MgZn3SSe3 (Pmm2); DFT-r2SCAN; theoretical electronic band gap: 2.26 eV
YTa2Rh3 (P4/mmm); DFT-r2SCAN; N(E) within ~0.2 eV of E_F: 0.905 states/eV per atom
SrGeSeO6 (P312); GW (G0W0@r2SCAN); theoretical electronic band gap: 5.60 eV
tetragonal Fe2B, at 8 GPa; PBEsol+DMFT; maximum dynamically screened moment of a d shell in the paramagnetic state: 0.943 Bohr magnetons; largest instantaneous d-shell magnetic moment: 1.968 Bohr magnetons; quasiparticle mass enhancement factor m*/m_b: 2.243
In2CdPd9 (P-3m1); DFT-PBEsol; heat of formation: -0.38 eV per atom
Al3B2As4Sb (R3m); DFT-r2SCAN (remark: without LO-TO splitting); highest Γ-point phonon frequency: 648 1/cm
CaRh2GaSi (I4mm), at 10 GPa; DFT-PBEsol; average volume per atom: 15.9 Å3/atom
ScInO3 (Imma), on the lattice of YScO3; DFT-PBEsol; theoretical min. direct gap: 1.136 eV